Calculations on an O atom (bonded to 2 In and 2 Zn; 3.08 Å from the defect) at an O vacancy with one H 3.4 Å away (charge -1; as H on metal; the missing O was bonded to 2 Ga and 2 Zn; the metals nearest to the vacant site are Zn at 1.3 Å, Zn at 1.6 Å, Ga at 2.3 Å, In at 2.8 Å and Ga at 3.2 Å) in melt-quenched amorphous InGaZnO$_4$ (quench rate 3 K/ps) with r2SCAN (remark: such values missed their lab check; a learned potential made the glass; it may ionize in a larger cell; metals trap two of the electrons, and in HSE06 such forms are almost never as stable as charge +1; the sign means little, as η is near 1) yield a ¹⁷O NMR quadrupolar coupling parameter C_Q of 2.62 MHz and a quadrupole asymmetry parameter η of 0.99. With HSE06, we obtain for a defect pair of a Zr atom occupying a Hf lattice site and a Zr atom occupying a Hf lattice site in ferroelectric orthorhombic HfO$_2$ (q = -1, S = 1/2, approximately C1 symmetry) (remark: the electron may be partly the host's own) a total hafnium spin population of 0.09 electrons, a total oxygen spin population of 0.31 electrons and a total zirconium spin population of 0.60 electrons. Calculations on a Mo atom (bonded to 5 Cl, and to O of the surface) of intact adsorbed MoCl5 on amorphous Al2O3 with 7.2 OH per nm² (coverage 0.90 per nm²) with r²SCAN ΔSCF on r²SCAN+rVV10 geometries (remark: its lab check passed, but had no case like this; one small patch, and a learned potential made the glass; the surface is metastable, as it has a lower form; its calibration, in a metal, may not carry over; less sure, as electrons probably drifted into a level that the hole pulls down; about the mean of a spin-split line; less sure for a transition metal in a compound) yield a binding energy E$_b$ of the molybdenum 3d5/2 level with respect to the vacuum level of the surface without adsorbates (calibrated to one measured line) of 237.19 eV. Calculations on CH$_2$CH$_2$I on I-precovered Ru(0001) (4.9 I/nm²) (surface cell area 1.02 nm²) with rev-vdW-DF2 (remark: an adsorbed state may be short-lived) yield an adsorbate net charge from Bader charge analysis of -0.18 e, an adsorbate-induced work function change of -0.22 eV and a largest harmonic frequency of the adsorbed species of 3063 1/cm.